compound	symmetry	case	functional	remark	result
non-crystalline In-Ga oxide of metal composition In:Ga = 1:2	-	O atom (bonded to 1 In and 2 Ga; 3.11 Å from the defect) at an O vacancy holding two H (charge +2; as one H on metal and a hydroxyl; the missing O was bonded to 1 In and 2 Ga; nearest metals Ga at 1.8 Å, In at 2.1 Å, Ga at 2.2 Å, In at 3.3 Å and Ga at 3.6 Å)	r²SCAN	not checked against measurements; a learned potential made the glass; the structure isn't a minimum in HSE06; without the cell's charged background, about 0.2 eV higher per unit of positive charge; with the core hole its sign may differ	initial-state O 1s binding-energy shift (relative to its element's mean in the defect-free film) 0.19 eV; initial-state O 1s binding-energy shift (relative to the same atom without the defect) -0.01 eV
layer of N adatoms on the Al-terminated (100) surface of RuAl	-	lateral cell area: 1.07 nm²	RPBE//rev-vdW-DF2	not checked against measurements	mean formation energy per adsorbate (0.9 per nm², against N2(g)) -0.27 eV; mean formation energy per adsorbate (11.2 per nm², against N2(g)) -0.28 eV
an isolated pair of neutral Si and Ag atoms	-	lowest electronic state found, classical scattering by the repulsive part of the potential, by centre-of-mass energy	scalar-relativistic PBE0	not checked against measurements	momentum-transfer cross section (at 100 eV) 3.66 Å²; momentum-transfer cross section (at 300 eV) 2.29 Å²; momentum-transfer cross section (at 1000 eV) 1.16 Å²; momentum-transfer cross section (at 3000 eV) 0.560 Å²
the reaction Ni(iPr-amd)2* → Ni(CH3CH(CH2)NC(CH3)NCH(CH3)CH3)(iPr-amd)* + H* on Al/Ni-terminated NiAl(110) precovered with 21.9 Ni per nm²	-	1.64 nm² cell, iPr-amd: N,N'-diisopropylacetamidinate	RPBE//rev-vdW-DF2	the barrier may be far too high, as the path may not begin at the reactant's lowest pose	energy of the transition state relative to the gas-phase reactant 0.80 eV
gas-phase ion-pair formation e⁻ + TMDSO → CH3SiHOSiH(CH3)2⁺ (rearranged) + CH3⁻ + e⁻	-	parent molecule: 1,1,3,3-tetramethyldisiloxane	ωB97M-V//ωB97X-D3(BJ)	not checked against measurements	thermochemical threshold energy at 0 K 10.02 eV
interstitial H in amorphous Ga-Zn oxide (Ga:Zn = 5:1)	-	32 sampled sites that can trap electrons, Fermi level at the conduction band minimum	DD-PBE0	a learned potential made the glass	share of sites whose stable charge is -1 100 %
gas-phase dissociative electron attachment e⁻ + AsH2(iPr) → AsH2 + iPr⁻	-	-	B2GP-PLYP-D3(BJ)//ωB97X-D3(BJ)	not checked against measurements	thermochemical threshold energy at 0 K 2.76 eV
pristine W(110)	-	Si atom (in SiH; bonded to H, and to 4 W of the surface) of reacted SiH2I2 (split into SiH2 (on W) and 2 × I (on W)), surface concentration Γ = 0.88 nm⁻²	RPBE ΔSCF on r2SCAN+rVV10 geometries	its lab check passed, but had no case like this; other products may be lower	core-level Si 2p3/2 binding energy (from the Fermi level, calibrated to one measured line) 99.48 eV
oxidative addition RuCl2(CO)2(g) + NH3(g) → RuH(NH2)Cl2(CO)2(g)	-	-	ωB97M-V//ωB97X-D3(BJ)	-	Eckart tunneling factor at the highest transition state (100 °C) 1.7; Eckart tunneling factor at the highest transition state (200 °C) 1.4; Eckart tunneling factor at the highest transition state (300 °C) 1.2; Eckart tunneling factor at the highest transition state (400 °C) 1.2
wurtzite ZnO	P63mc	Sn on Zn's site, charge +1, spin 1/2, about C3v symmetry	HSE	probably depends on the cell's size	net spin on all the O atoms 0.57 electrons; net spin on all the Sn atoms 0.17 electrons; net spin on all the Zn atoms 0.25 electrons
cubic germanium	Fd-3m	stretched along [211], otherwise unconstrained	GGA-PBEsol	-	true tensile stress (at 1% tensile strain) 1.19 GPa; true tensile stress (at 2.5% tensile strain) 2.92 GPa; true tensile stress (at 5% tensile strain) 5.56 GPa; true tensile stress (at 7.5% tensile strain) 7.78 GPa; true tensile stress (at 10% tensile strain) 9.69 GPa; true tensile stress (at 12.5% tensile strain) 11.3 GPa
Ga2O3 in the amorphous phase	-	O atom (neighbours Ga at 1.87 Å (which has 5 O), Ga at 1.88 Å (4 O), Ga at 1.94 Å (5 O); 2.79 Å from the defect) at an O vacancy holding one H (charge +1; as H on metal; the missing O was bonded to 3 Ga; nearest metals Ga at 1.8 Å, Ga at 2.0 Å, Ga at 2.3 Å, Ga at 3.1 Å and Ga at 3.2 Å)	LAK on r2SCAN geometries	such values missed their lab check; a learned potential made the glass	quadrupole coupling C_Q of ¹⁷O 5.50 MHz; field-gradient asymmetry η 0.46
amorphous InGaZnO4	-	In atom (bonded to 6 O; 3.79 Å from the defect) at an O vacancy (charge 0; the missing O was bonded to 2 In and 2 Zn; nearest metals In at 1.4 Å, Zn at 1.8 Å, In at 2.4 Å, Zn at 2.8 Å and In at 3.8 Å)	LAK on r2SCAN geometries	such values missed their lab check, which had only other elements; a learned potential made the glass	quadrupole coupling C_Q of ¹¹⁵In 229 MHz
an isolated pair of neutral Cd and Ir atoms	-	lowest electronic state found, head-on collision, by centre-of-mass energy	scalar-relativistic LDA	not checked against measurements; lacks spin-orbit coupling, which matters here	distance of closest approach (at 1 eV) 2.001 Å; distance of closest approach (at 3 eV) 1.903 Å; distance of closest approach (at 10 eV) 1.722 Å; distance of closest approach (at 30 eV) 1.497 Å; distance of closest approach (at 100 eV) 1.229 Å
two-atom system of uncharged Na and Zr in free space	-	lowest-energy state found, ratio of the interatomic potential to the unscreened nuclear repulsion	scalar-relativistic r2SCAN	not checked against measurements; r2SCAN's free Zr atom has a configuration that isn't the lowest in CCSD(T)	screening function (1.4 Å apart) 0.00408; screening function (1.5 Å apart) 0.00296; screening function (1.6 Å apart) 0.00215; screening function (1.8 Å apart) 0.00116; screening function (2 Å apart) 0.000624; screening function (2.2 Å apart) 0.000291
4H-SiC(0001) surface with one OH bonded to each topmost Si atom	-	surface O atom (bonded to H and Si, and to O of the adsorbate; donating an H bond to O; level with the adsorbate-free surface's top heavy atom) beside adsorbed atomic O, surface concentration Γ = 1.02 nm⁻²	r2SCAN on r2SCAN+rVV10 geometries	an idealized termination; at best metastable, as a reacted form is lower	Bader charge of O (ground state) -1.00 e
non-crystalline Ga-Zn oxide of metal composition Ga:Zn = 1:5	-	Ga atom (bonded to 4 O; 3.57 Å from the defect) at interstitial H (charge -1; as a hydroxyl; nearest metals Zn at 2.5 Å, Zn at 2.6 Å, Zn at 2.7 Å, Zn at 3.0 Å and Zn at 3.0 Å)	r²SCAN	such values missed their lab check; a learned potential made the glass; it may ionize in a larger cell; metals trap two of the electrons, and in HSE06 such forms are almost never as stable as charge +1	quadrupole coupling C_Q of ⁷¹Ga -12.0 MHz; field-gradient asymmetry η 0.20
GaAl7N8	Cm	Si on N's site, an ordered alloy, on the 2a site with 3 Al + 1 Ga neighbours at a mean 1.91 Å, with the pure elements as reservoirs	r2SCAN with HSE06 band edges + a polaron self-interaction correction	not checked against measurements	formation energy with Fermi level in mid gap 8.79 eV; most stable charge with Fermi level in mid gap 0.00 e
amorphous In-Ga-Zn oxide (In:Ga:Zn = 1:1:4)	-	Zn atom (neighbours O at 1.91, 1.98 and 1.99 Å; nearest metal Ga at 2.71 Å; 2.99 Å from the defect) at an O vacancy holding one H (charge 0; as H on metal; the missing O was bonded to 2 Ga and 2 Zn; nearest metals Zn at 1.4 Å, Ga at 1.9 Å, Ga at 2.3 Å, Zn at 2.6 Å and Zn at 3.0 Å)	r²SCAN	a learned potential made the glass; this form is never the stable one in HSE06	net s spin on the atom (in its PAW sphere) 0.042 electrons; net p spin on the atom (in its PAW sphere) 0.057 electrons; net d spin on the atom (in its PAW sphere) 0.018 electrons
monoclinic hafnium dioxide	P21/c	F_i–H_i complex, charge +1, spin 1/2, about C1 symmetry, nucleus: H with 1 O at 0.97 Å and 1 Hf at 2.41 Å, part of the defect, 4.39 Å from the atom with the most spin	r2SCAN on HSE06 geometries	-	isotropic ¹H hyperfine coupling a 0.17 MHz; axial ¹H hyperfine coupling b (A∥ = a + 2b) 0.81 MHz; net spin on the atom (in its Voronoi cell) 0.000 electrons
amorphous In-Zn oxide (In:Zn = 1:1)	-	defect-free, quenched sample 1	r2SCAN ΔSCF	such values missed their lab check; a learned potential made the glass	change in the mean binding-energy difference O 1s less In 3d (relative to crystalline In2O3) 0.03 eV; change in the mean binding-energy difference O 1s less Zn 2p (relative to crystalline ZnO) -0.56 eV
β-trisilicon tetranitride	P63/m	point defect C_i, charge +1, spin 1/2, about C1 symmetry, nucleus: Si with 4 N at 1.71 to 1.91 Å, 2.76 Å from the atom with the most spin	r2SCAN on HSE06 geometries	-	net spin on the atom (in its Voronoi cell) 0.023 electrons
WOCl4 adsorbed on bare cubic TaN(100), distorted	-	coverage 0.65 per nm², intact	r2SCAN+rVV10	this method missed its lab check; partly dissociated, with a bond stretched by over 18%; distant slab atoms move, so it may depend on the cell's size; the thin slab distorts; the surface is metastable, as it has a lower form	adsorption energy (negative if bound) -6.68 eV
amorphous mixed oxide of indium, gallium and zinc in the atomic proportions 4:2:3	-	In atom (neighbours O at 2.03, 2.08, 2.09 and 2.54 Å; nearest metal Ga at 3.05 Å; 1.94 Å from the defect) with the most spin in its sphere at an O vacancy (charge +1; the missing O was bonded to 2 In and 2 Zn; nearest metals In at 1.9 Å, Zn at 2.2 Å, In at 2.3 Å, Zn at 2.6 Å and In at 3.4 Å)	r²SCAN	a learned potential made the glass; this form is never the stable one in HSE06	net s spin on the atom (in its PAW sphere) 0.080 electrons; net p spin on the atom (in its PAW sphere) 0.072 electrons; net d spin on the atom (in its PAW sphere) 0.006 electrons
Si0.5Ge0.5(100)-(2×1), with one H on each dimer atom	-	etch step (*GeH)(*Si)2SiH + H2O(g) → (*GeH)(*Si)SiH(OH) + *SiH (H2O breaking the Si-Si back bond), at the Si that starts bonded to H at 1.49, Si at 2.35, Si at 2.36 and Ge at 2.46 Å, whose 2.36 Å bond breaks, 1.22 nm² cell	r2SCAN+rVV10	one random arrangement of the alloy	zero-point correction to the activation barrier (from the adsorbed state) -0.05 eV; zero-point correction to the transition-state energy (relative to the separated reactants) 0.00 eV; zero-point correction to the adsorption energy before reaction 0.04 eV; zero-point correction to the reaction energy (from the separated reactants to the product) 0.01 eV
non-crystalline In-Zn oxide of metal composition In:Zn = 1:3	-	O atom (neighbours Zn at 1.91 Å (which has 4 O), Zn at 2.06 Å (5 O), Zn at 2.08 Å (4 O), In at 2.15 Å (5 O)), pristine, quenched model 1	r²SCAN	not checked against measurements; a learned potential made the glass	initial-state O 1s binding-energy shift (relative to its element's mean in the defect-free film) -0.28 eV
dissociation of adsorbed Pt(CH3)2 into adsorbed Pt(CH2)(CH3) and an adsorbed H atom on Si-terminated PtSi(011) (axes b < a < c)	-	-	harmonic transition-state theory on rev-vdW-DF2	this method missed its lab check on barriers; a pose with a barely broken bond is lower	log10 of the forward rate constant in s⁻¹ (200 °C) -2.7; log10 of the forward rate constant in s⁻¹ (300 °C) -0.1; log10 of the forward rate constant in s⁻¹ (400 °C) 1.7
sinoite (disilicon dinitride oxide)	-	V_O–V_Si complex, charge -1, spin 1/2, about C1 symmetry, nucleus: N with 2 Si at 1.69 Å, with the most spin	r2SCAN on HSE06 geometries	in a test radical the isotropic part was over 25% off the all-electron value	isotropic ¹⁴N hyperfine coupling a 68.6 MHz; axial ¹⁴N hyperfine coupling b (A∥ = a + 2b) 35.0 MHz
gas-phase reaction SiH3I → SiH2I + H	-	-	CCSD(T)//PBE0-D3(BJ)	not checked against measurements	reaction enthalpy at 298 K 375.5 kJ/mol
gas-phase reaction Co(acac)(CO)2 + H2 → CoH(CO)2 + Hacac	-	acac: acetylacetonato	transition-state theory on ωB97M-V//PBE0-D3(BJ)	not checked against measurements; the saddle lies below the separated products; a ground state's spin is unsure; oxidative addition wasn't searched	log10 of the rate per molecule in s⁻¹ under 100 Pa of the co-reactant (200 °C) -7.4; log10 of the rate per molecule in s⁻¹ under 100 Pa of the co-reactant (300 °C) -5.4; log10 of the rate per molecule in s⁻¹ under 100 Pa of the co-reactant (400 °C) -4.0
Si(100)-(2×1), with one OH and one H on each dimer, and every OH on the same side of the row	-	surface Si atom (bonded to H and 2 Si, and to C of the adsorbate; 1.4 Å below the adsorbate-free surface's top heavy atom) beside reacted MeCHO (inserted into a surface Si-Si bond), coverage 0.85 per nm²	r2SCAN+rVV10	other products may be lower	bond length Si-H 1.50 Å; shortest bond length Si-Si 2.34 Å; longest bond length Si-Si 2.36 Å; bond length Si-C (to the adsorbate) 1.93 Å
an isolated pair of neutral He and Al atoms	-	lowest electronic state found, head-on collision, by centre-of-mass energy	scalar-relativistic ωB97M-V	not checked against measurements	distance of closest approach (at 1000 eV) 0.1589 Å; distance of closest approach (at 3000 eV) 0.0784 Å